Simulation summary

PBEsol gives Li2SnGeS4 (space group Cm) an electron effective mass m* of 0.40 m_0.
r2SCAN predicts that LiEuBi (space group P63/mmc) has a net magnetic moment μ of 2.3 μB per atom.
r2SCAN predicts that Hf3Nb3Pt2 (space group Pmm2) has an average DOS within approximately ±0.2 eV of the Fermi level of 0.587 states/eV per atom.
SevenNet-l3i5 (machine-learned potential) gives BaScCuSe3 (space group Cmcm) (uniaxial strain ε = -1.5% along [100]) an E(ε) − E(0) of 1.301 meV/atom and a longitudinal stress in uniaxial tension (+) or compression (−) of -1.133 GPa.
optB88-vdW gives anticotunnite Mg2Ge an average DOS within approximately ±0.4 eV of the Fermi level of 0.205 states/eV per atom.
HSE06 gives RbNaCu4Cl4I2 (space group Pm) a mean Na-site bond distance (CN = 6) of 3.127 Å.
PET-OMat-S (machine-learned potential) gives Sr3MgFe2O9 (space group P3m1) a G_Hill of 65.77 GPa, a Young's modulus (Voigt–Reuss–Hill average) of 163.6 GPa, a second-order elastic constant C11 of 195.1 GPa, a second-order elastic constant C12 of 61.15 GPa, a second-order elastic constant C13 of 62.23 GPa and a second-order elastic constant C33 of 194.6 GPa.
r2SCAN gives tetragonal CsO2 (+2.4% (001) biaxial strain) a unit-cell parameter a of 4.474 Å, a length of lattice vector c of 7.228 Å, a theoretical density of 3.786 g cm⁻³, a mean nearest-neighbor separation of 1.875 Å, a minimum first-shell coordination distance d_min of O of 1.342 Å and a longest center-to-vertex distance in the O coordination polyhedron of 1.342 Å. Measurements on unstrained CsO2 (CaC2 type, I4/mmm) find a = 6.29 Å (larger face-centred tetragonal cell). Measurements on unstrained CsO2 (tetragonal, I4/mmm) find a density of 3.77 g/cm³ (298 K).
PET-OMAD-S+D3(BJ) (machine-learned potential) gives RbAuCl4 (space group P21/c) an incompressibility of 14 GPa.
SOGGA gives Hf2Ti2Si3 (space group C2/m) an average volume per atom of 16 Å3/atom.
HSE06 gives InAlTe2 (space group Cm) (uniaxial strain ε = -1.5% along [100]) a theoretical energy gap of 1.0 eV.
r2SCAN predicts that ScRhIn5 (space group P4/mmm) (uniaxial strain ε = +1% along [100]) has an average DOS within approximately ±0.2 eV of the Fermi level of 0.305 states/eV per atom, an E(ε) − E(0) of 0.762 meV/atom and a longitudinal stress in uniaxial tension (+) or compression (−) of 1.171 GPa.